First-principles data

PET-OMAD-S (machine-learned potential) run on Ba2 Br6 K1 Tl1 (R3, rhombohedral) finished: mean atomic volume = 41.1 Å³/atom
r2SCAN run on Fe6 N2 Si3 (R-3m, rhombohedral), at 6 GPa (remark: doubtful) finished: computed E_gap = 0.00 eV
TASK run on Si3 Ti2 W1 (Amm2, orthorhombic) finished: density of states N(E) averaged over approximately EF ± 0.2 eV = 0.380 states/eV per atom
HSE06 run on ordered In0.5Al0.5P0.5Sb0.5 (P3m1, trigonal) finished: computed Eg^dir = 0.592 eV